- amorphous InGaZnO₄ quenched at 3 K/ps, O atom (bonded to 2 In, 1 Ga and 1 Zn; to 1 In, 1 Ga and 1 Zn without the defect; 2.49 Å from the defect) at interstitial H (charge -1; as H on metal; nearest metals Ga at 1.6 Å, Zn at 2.0 Å, Zn at 2.4 Å, Ga at 3.1 Å and Zn at 3.1 Å): r²SCAN (remark: not checked against measurements; a learned potential made the glass; usually not the lowest form at this charge; without the cell's charged background, about 0.2 eV higher per unit of positive charge; with the core hole its sign may differ) initial-state ΔBE(O 1s) vs. the O mean in the defect-free film 0.04 eV, initial-state O 1s core-level binding energy shift relative to the same atom in the defect-free structure -0.14 eV